First-principles data

| Crystal | Symmetry | Case | Functional | Remark | Result | measured |
|---|---|---|---|---|---|---|
| S₂Te | #61 | - | r2SCAN+D4 | - | mean atomic volume 29 Å³/atom | - |
| TaVBe | Imma | - | r²SCAN | - | mean atomic volume 13 Å³/atom | - |
| GdIn₄Pd₅ | #83 | - | r²SCAN | - | maximum atomic magnetic moment μ_max 7.07 μ_B; net magnetization 0.46 T; unsigned degree of spin polarisation at E_F 4 %; E(lowest non-FM order) − E(FM) 1 meV per magnetic atom | - |
| O₆Sn₂Zr | #136 | - | HSE06 | - | calculated band gap 4.3 eV | - |
| Ag₂Se₃Zr | #12 | - | r2SCAN+rVV10 | - | E_form -0.8 eV per atom | - |
| CoHf₆In | #123 | - | r²SCAN | - | maximum atomic magnetic moment μ_max 1.42 μ_B; net magnetization 0.08 T; unsigned degree of spin polarisation at E_F 8 %; E(lowest non-FM order) − E(FM) 0.0 meV per magnetic atom | - |
| K2Ca2CuO2(CO3)2 | Fmmm | - | r2SCAN linear response, mean field | - | Néel temperature in the mean-field approximation (linear response) 410 K | - |
| YRh2Pb | Fm-3m | - | PBE | - | volumetric mass density 10.87 g/cc; decomposition energy ΔE_d (compound minus competing phases) 31 meV per atom; cohesive energy 5.17 eV per atom; density of states at the Fermi energy 1.33 per eV per atom | - |
| ordered Se₄I₀.₅Br₀.₅ | #1 | - | r2SCAN+D4 | without LO-TO splitting | top zone-centre optical mode 250 1/cm | - |
| Pt₃Sn₃Ti₂ | #193 | spin-unpolarized | r²SCAN | - | calculated band gap 0.0 eV | - |
| Nb₃Os₃TaTi | #51 | - | r²SCAN | - | magnetization M 0.0 μB/atom | - |
| SrBeSi2N4 | P-62c | - | G0W0 from r2SCAN | - | calculated difference between the direct and fundamental G0W0 band gaps without excitonic effects 0.00 eV | - |
| CsTlNiF6 | F-43m | - | r2SCAN+U | - | maximum atomic magnetic moment μ_max 1.75 μ_B; net magnetization 0.00 T; E(lowest non-FM order) − E(FM) -13 meV per magnetic atom | - |
| Gd₂S₅Sn | #55 | U: 5, valence: 3 | r2SCAN+U, with Gd³⁺ and U = 5 eV | - | energy position of the topmost occupied 4f state from r²SCAN+U -7.6 eV; lowest empty 4f level in r2SCAN+U 4.2 eV | - |
| CsGdO₂ | #194 | - | PBE | - | volumetric mass density 6.88 g/cc; decomposition energy ΔE_d (compound minus competing phases) -21 meV per atom; cohesive energy 5.23 eV per atom | - |
| Br₉Sb₃Sc₂Te₃ | #157 | - | HSE06 | - | calculated minimum vertical gap between the valence and conduction bands 2.18 eV | - |
| galena (PbS) | Fm-3m | - | r²SCAN | - | shear modulus of elasticity 32 GPa; Young's modulus 81 GPa | shear modulus 31.9 GPa (galena, 298 K, Voigt-Reuss-Hill average), Young's modulus 84 GPa (cubic, 293 K, polycrystal average from single-crystal data) |
| B₂H₂O₄Zr | #115 | - | r2SCAN+D4 | - | mean atomic volume 16 Å³/atom | - |
| BeGeTa | #194 | - | r²SCAN | - | calculated band gap 0.0 eV | - |
| Cl₆CrCs₂ | #139 | - | r2SCAN+U | the magnetic order is undecided | maximum atomic magnetic moment μ_max 2.04 μ_B; net magnetization 0.00 T; E(lowest non-FM order) − E(FM) 0.0 meV per magnetic atom | - |
| CuNaS | #129 | - | optB88-vdW | - | mean atomic volume 17 Å³/atom | - |
| IrLaLuO₆ | #149 | - | r²SCAN | - | E_form -2.4 eV per atom | - |
| ordered Ba₀.₇₅Sr₀.₂₅O | #221 | - | r²SCAN | - | E_form -2.8 eV per atom | - |
| ErK₃O₃ | #12 | - | r²SCAN | 4f moments left out | magnetization M 0.0 μB/atom | - |